Computed values

InCuAuHf (#216) by WC (remark: doubtful) => Fermi velocity averaged over the Fermi surface 6.988 10⁵ m/s
ScSb3Se4Te2, sheet, uniaxial ΔL/L0 = +2% along the in-plane direction orthogonal to a shortest lattice vector by HSE => calculated E_gap 1.3 eV
Ni3Zr3Ge2Si (#189) by r²SCAN+rVV10 => ΔHf -0.8 eV per atom
Ir2RhCo4Ni (P4/mmm) by r²SCAN+SOC => calculated E_gap 0.0 eV
FeBe4Si (#216) by AM05 => ΔHf -0.3 eV per atom
Ga6RuBa (#123) by GGA-PBEsol => density of states within about 0.2 eV of the Fermi energy 0.434 states/eV per atom
RbNiF3 (Pm-3m), on the lattice of KNiF3 by GGA-PBEsol => largest local magnetic moment (spin contribution) 1.534 μ_B
MgCa3Ge6 (#6) by optB88-vdW (remark: doubtful: it includes the strain energy of another functional's geometry) => ΔHf -0.3 eV per atom